Calculations on PtTaS4 (No. 10) with rev-vdW-DF2 yield a formation energy per atom of -0.7 eV per atom.
Calculations on Ti3TaSi2 (No. 42) with r²SCAN-L (remark: doubtful: it includes the strain energy of another functional's geometry) yield a formation energy per atom of -0.6 eV per atom.
Calculations on SnCuOS (No. 129) with TM (remark: doubtful: it includes the strain energy of another functional's geometry) yield a formation energy per atom of -0.6 eV per atom.
Calculations on TiGeSi2O8 (No. 6) with r2SCAN meta-GGA yield a formation energy per atom of -2.7 eV per atom.
Calculations on Sr2Ir2Al7Cd (P2/m) with DFT (PBEsol) yield a formation energy per atom of -0.5 eV per atom.
With SevenNet-l3i5 (machine-learned potential), we obtain for ZnHgSeTe (No. 31) a formation energy per atom of -0.4 eV per atom.
With AM05, we obtain for Co4MnTi (No. 216) (remark: doubtful: it includes the strain energy of another functional's geometry) a formation energy per atom of -0.2 eV per atom.
Calculations on Pd2B (I4/mcm) with MS-B86bl yield a formation energy per atom of -0.1 eV per atom.